am-InGaZnO4, O atom (bonded to 1 In, 1 Ga and 1 Zn; 3.51 Å from the defect) at interstitial H (charge -1; as a hydroxyl; nearest metals Zn at 2.4 Å, Ga at 2.5 Å, Ga at 2.5 Å, In at 2.7 Å and Zn at 3.2 Å) | HSE06 on r2SCAN geometries (remark: such values missed their lab check; a learned potential made the glass; metals trap two of the electrons, and in HSE06 such forms are almost never as stable as charge +1; includes a lasting rearrangement of the glass) | quadrupole coupling C_Q of ¹⁷O: 4.59 MHz
amorphous mixed oxide of indium, gallium and zinc in the atomic proportions 2:1:3, O atom (bonded to 1 Ga and 3 Zn; 2.93 Å from the defect) at interstitial H (charge -1; as a hydroxyl; nearest metals Zn at 2.5 Å, Zn at 2.6 Å, In at 2.7 Å, In at 2.9 Å and Zn at 2.9 Å) | HSE06 on r2SCAN geometries (remark: such values missed their lab check; a learned potential made the glass; it may ionize in a larger cell; metals trap two of the electrons, and in HSE06 such forms are almost never as stable as charge +1; the sign means little, as η is near 1) | quadrupole coupling C_Q of ¹⁷O: 4.72 MHz
amorphous mixed oxide of indium, gallium and zinc in the atomic proportions 1:2:1, O atom (bonded to 3 In and 1 Ga at 1.92 to 2.28 Å), pristine, quenched model 1 | DFT-r2SCAN (remark: such values missed their lab check; a learned potential made the glass) | quadrupole coupling C_Q of ¹⁷O: -2.66 MHz | field-gradient asymmetry η: 0.57
amorphous mixed oxide of indium, gallium and zinc in the atomic proportions 2:1:1, O atom (bonded to 2 In and 2 Zn; 3.73 Å from the defect) at an O vacancy (charge 0; the missing O was bonded to 1 In, 1 Ga and 1 Zn; nearest metals Ga at 1.5 Å, In at 1.7 Å, Zn at 2.0 Å, Ga at 3.1 Å and Zn at 3.5 Å) | LAK on r2SCAN geometries (remark: such values missed their lab check; a learned potential made the glass) | quadrupole coupling C_Q of ¹⁷O: 2.42 MHz
amorphous mixed oxide of indium, gallium and zinc in the atomic proportions 4:1:1, O atom (bonded to 2 In and 1 Ga; 3.51 Å from the defect) at an O vacancy (charge 0; the missing O was bonded to 2 In and 1 Ga; nearest metals In at 1.6 Å, In at 1.8 Å, Ga at 2.8 Å, In at 3.2 Å and In at 3.9 Å) | DFT-r2SCAN (remark: such values missed their lab check; a learned potential made the glass; includes a lasting rearrangement of the glass) | quadrupole coupling C_Q of ¹⁷O: 4.47 MHz | field-gradient asymmetry η: 0.80
amorphous In-Ga-Zn oxide (In:Ga:Zn = 2:2:1), O atom (bonded to 3 In and 1 Zn at 2.05 to 2.18 Å), defect-free, quenched sample 8 | HSE06 on r2SCAN geometries (remark: such values missed their lab check; a learned potential made the glass) | quadrupole coupling C_Q of ¹⁷O: -2.34 MHz
a-Ga-Zn-O (cation ratio Ga:Zn = 1:5), O atom (of a hydroxyl; neighbours Zn at 2.02 Å (which has 4 O), Zn at 2.11 Å (5 O), Zn at 2.12 Å (4 O); H at 0.968 Å; 0.97 Å from the defect) at interstitial H (charge +1; as a hydroxyl; nearest metals Zn at 2.3 Å, Zn at 2.4 Å, Zn at 2.5 Å, Zn at 2.7 Å and Zn at 2.7 Å) | DFT-r2SCAN (remark: such values missed their lab check; a learned potential made the glass; includes a lasting rearrangement of the glass) | quadrupole coupling C_Q of ¹⁷O: -6.28 MHz | field-gradient asymmetry η: 0.56
am-In2O3, O atom (bonded to 4 In at 2.13 to 2.21 Å), pristine, quenched model 2 | r2SCAN with semicore states (remark: such values missed their lab check; a learned potential made the glass; the sign means little, as η is near 1) | quadrupole coupling C_Q of ¹⁷O: -2.10 MHz